Computed values

Pt2Cu3 (space group I4/mmm) was studied in r²SCAN, where its bulk modulus B<sub>0</sub> equals 202 GPa. La<sub>3</sub>TiBi<sub>5</sub> (space group P6<sub>3</sub>/mcm) was studied in r²SCAN, where its bulk modulus B<sub>0</sub> equals 56 GPa. VSO4 (space group Cmcm) was studied in r²SCAN, where its bulk modulus B<sub>0</sub> equals 84 GPa. Within r²SCAN, CaP4 (space group P21/c) is found to have a bulk modulus B<sub>0</sub> of 53 GPa. Within r²SCAN, AlRe<sub>2</sub>O<sub>6</sub> (space group P4<sub>2</sub>/mnm) is found to have a bulk modulus B<sub>0</sub> of 278 GPa. PaCuC2 (space group P4/nmm) was studied in r²SCAN, where its bulk modulus B<sub>0</sub> equals 217 GPa. CdRh<sub>2</sub>S<sub>4</sub> (space group Fd-3m) was studied in r²SCAN, where its bulk modulus B<sub>0</sub> equals 110 GPa. Ti<sub>2</sub>CH<sub>2</sub> (space group P-3m1) was studied in r2SCAN+D4, where its bulk modulus B<sub>0</sub> equals 196 GPa. Within r²SCAN, Pt2Mo-type MoNi2 (space group Immm) is found to have a bulk modulus B<sub>0</sub> of 257 GPa. Within r²SCAN, AgBi<sub>3</sub>O<sub>6</sub> (space group P2<sub>1</sub>/c) is found to have a bulk modulus B<sub>0</sub> of 41 GPa. GaSCl (space group P3m1) was studied in r2SCAN+rVV10, where its bulk modulus B<sub>0</sub> equals 30 GPa. LiGe (space group P2/m) was studied in r²SCAN, where its bulk modulus B<sub>0</sub> equals 49 GPa. TiMo<sub>2</sub>C<sub>2</sub> (space group Cmcm) was studied in r²SCAN, where its bulk modulus B<sub>0</sub> equals 289 GPa. Within r2SCAN+rVV10, MgZnTe2 (space group R3m) is found to have a bulk modulus B<sub>0</sub> of 44 GPa. LaGaN<sub>2</sub> (space group Pbca) was studied in r²SCAN, where its bulk modulus B<sub>0</sub> equals 102 GPa. RhBO3 (space group Cmcm) was studied in r²SCAN, where its bulk modulus B<sub>0</sub> equals 205 GPa. Within r2SCAN+D4, Sb8Se3 (space group R-3m) is found to have a bulk modulus B<sub>0</sub> of 35 GPa. monoclinic CuB₃SeS₃ (space group C2/m, monoclinic) was studied in r²SCAN, where its bulk modulus B<sub>0</sub> equals 74 GPa. Within GGA-PBEsol, ThSn<sub>6</sub>Ru<sub>4</sub>Te<sub>6</sub> (space group R-3) is found to have a bulk modulus B<sub>0</sub> of 91 GPa. ordered MgTe<sub>0.8</sub>Se<sub>0.2</sub> (space group P3m1) was studied in r2SCAN+rVV10, where its bulk modulus B<sub>0</sub> equals 40 GPa. Li8Cu16GaSi7 (space group Fm-3m) was studied in r²SCAN, where its bulk modulus B<sub>0</sub> equals 115 GPa. Within r2SCAN+rVV10, MgSi(BO<sub>3</sub>)F<sub>3</sub> (space group R3) is found to have a bulk modulus B<sub>0</sub> of 150 GPa. Be<sub>16</sub>BC<sub>7</sub> (space group P4/mmm) was studied in r²SCAN, where its bulk modulus B<sub>0</sub> equals 198 GPa. Hg<sub>13</sub>Cd<sub>2</sub>As<sub>8</sub>Cl<sub>12</sub> (space group P2<sub>1</sub>/c) was studied in r2SCAN+rVV10, where its bulk modulus B<sub>0</sub> equals 40 GPa.